Computed values

compound	space group	system	theory	remark	result
ordered Ga0.5Al0.5Sb	P-4m2	point defect Ni_{Al}, alloy with ordered site occupancies	DD-RSH-CAM	this charge state isn't settled	Ni–Sb nearest-neighbour bond length for charge -1 2.64 Å; Ni off-site displacement, q = -1 0.10 Å
the reaction AlH2(Me-amd)* → AlH2* + Me-amd* on Al-terminated NiAl(100)	-	Me-amd: N,N'-dimethylacetamidinate	r²SCAN+rVV10//rev-vdW-DF2	the same calculation in rev-vdW-DF2 missed its lab check; the barrier may be far too high, as the path may not begin at the reactant's lowest pose	intrinsic activation energy of the surface step, from the adsorbed reactant 0.91 eV; saddle-point energy with respect to the gaseous reactant -3.11 eV
alpha-quartz SiO2	P3221	Al on Si's site next to Zr on Si's site, charge 0, spin 1/2, about C1 symmetry, nucleus: O with 1 Si at 1.61 Å and 1 Al at 1.73 Å, 2.39 Å from the atom with the most spin	r²SCAN on HSE06 geometries	HSE06, which gave the structure, may spread the hole too far	quadrupolar coupling constant χ of oxygen-17 3.62 MHz; atomic spin population (Voronoi partitioning) 0.265 electrons
zinc-blende GaSb	-	point defect Rh_{Ga}	HSE06 hybrid DFT	a lower state may be missing	most positive thermodynamically stable charge state 0.00 e
amorphous In2O3	-	O atom (bonded to 3 In; 3.25 Å from the defect) at an O vacancy holding two H (charge 0; as two H on metals; the missing O was bonded to 3 In; nearest metals In at 2.2 Å, In at 2.3 Å, In at 2.4 Å, In at 3.2 Å and In at 3.2 Å)	r2SCAN meta-GGA	not checked against measurements; a learned potential made the glass; with the core hole its sign may differ	O 1s XPS binding energy shift (initial-state approximation) referenced to the mean of all O sites in the defect-free film -0.16 eV; initial-state O 1s core-level binding energy shift relative to the same atom in the defect-free structure 0.04 eV
ruthenium(0001) carrying a quarter monolayer of oxygen in hcp hollows, (2×2)	-	band of the skeletal bend at C bonded to three C, Pt and Ru (mixed with the skeletal bend at CH bonded to two C and Pt; Ru-C stretch of CH2 bonded to C and Ru; the 3rd highest in wavenumber of 4 such; one mode per cell) at the reacting site after the step Pt(MeCp)Me3 → C9H15Pt* + H* (Pt(MeCp)Me3 dissociates at a C-H bond of the ring's methyl), simulation cell of 1.0 nm²	r²SCAN+rVV10	not checked against measurements; the product may have lower forms	IR band intensity per simulation cell (electric field along the surface normal) 3.7 km/mol
the aqueous cleavage of the Ta-O bond of TaO(OH)2-OTaO(OH)2 (a cluster model of Ta2O5) by F⁻	-	no further explicit waters, etchant at 1 mol/L, a path on which the metal first binds the new group	ωB97M-V/SMD//B3LYP-D4	this method missed its lab check; includes the metal's uptake of water; the metal may hold too few waters; with so few waters the separated reactants lie too high, so the etchant seems too reactive; forms with a further bridge, which can be much lower, were left out	electronic energy of the entrance-channel complex relative to the separated-reactant asymptote -81.3 kJ/mol; TS1 electronic energy relative to the free reactants (Ta-F bond forms) -73.0 kJ/mol; electronic energy of the uncleaved intermediate with a new non-water group attached to the metal, relative to the sum of the isolated reactant energies -154.6 kJ/mol; Eel(TS2, Ta–O cleavage) − Eel(separated reactants) -71.6 kJ/mol; ΔEel(separated reactants → product complex) -79.4 kJ/mol
aqueous cleavage of the Ge-Ge bond of Ge(OH)-Ge at a corner of a ten-atom cage cut from germanium and capped with H, as on a (111) face (a cluster model of germanium) by HF	-	adduct-free direct alternative to the lowest reaction path identified, at 1 M etchant with 3 more explicit waters	r²SCAN-D4/SMD//B3LYP-D4	this method missed its lab check; rough, as a constrained structure stands in for a saddle; ωB97M-V's barriers for Ge and SiGe are far above those from measured etch rates	maximum Gibbs energy rise from the reactants or any minimum to a later transition state at 25 °C 127.3 kJ/mol
amorphous In-Ga-Zn oxide (In:Ga:Zn = 3:2:1)	-	O atom (bonded to 1 In, 1 Ga and 2 Zn; 2.87 Å from the defect) at an O vacancy holding one H (charge +1; as H on metal; the missing O was bonded to 1 In, 1 Ga and 2 Zn; nearest metals Ga at 1.9 Å, Zn at 2.3 Å, In at 2.5 Å, Zn at 2.6 Å and Ga at 3.2 Å)	HSE06 on r²SCAN geometries	such values missed their lab check; a learned potential made the glass; includes a lasting rearrangement of the glass	electric quadrupole coupling constant C_Q of the O-17 nucleus -2.03 MHz
amorphous multicomponent oxide with In, Ga and Zn cations in a mole ratio of 1:3:2	-	Zn atom (neighbours O at 1.93, 1.94 and 2.05 Å; H at 1.62 Å; nearest metal Ga at 3.11 Å; 1.62 Å from the defect) at an O vacancy holding one H (charge -1; as H on metal; the missing O was bonded to 2 Ga and 1 Zn; nearest metals Ga at 1.5 Å, Ga at 1.7 Å, Zn at 2.3 Å, Ga at 3.2 Å and Ga at 3.3 Å)	LAK ΔSCF on r²SCAN geometries	not checked against measurements; a learned potential made the glass; metals trap two of the electrons, and in HSE06 such forms are almost never as stable as charge +1; without the cell's charged background, about 0.2 eV higher per unit of positive charge	Zn 2p core-level binding energy shift relative to the Zn average in the defect-free film -0.27 eV
H-terminated In0.25Ga0.75N(0001)	-	reaction H* + H* → H2(g) (recombinative desorption) at two neighbouring top atoms (Ga-H and Ga-H), three out of four top-layer atoms carry H, 1.11 nm² simulation cell	r²SCAN+rVV10	this method missed its lab check on barriers; one random arrangement of the alloy	activation barrier 2.44 eV; Ea,rev (from adsorbed products) 0.36 eV
aqueous reaction Si(NH2)F2-N(SiH3)2 + HF + H3PO4 (Si–N cleavage, silicon nitride cluster model)	-	3 more waters included explicitly, 1 mol dm⁻³ etchant with its components already associated, proceeds associatively	ωB97M-V/SMD//B3LYP-D4	this method missed its lab check; no saddle was found, so a constrained structure stands in for it; in ωB97M-V/SMD it lies below a neighboring minimum, so is no barrier from that side	Gibbs free energy change at 25 °C from the separated reactants to transition state 1 (Si-F bond-forming step) 26.8 kJ/mol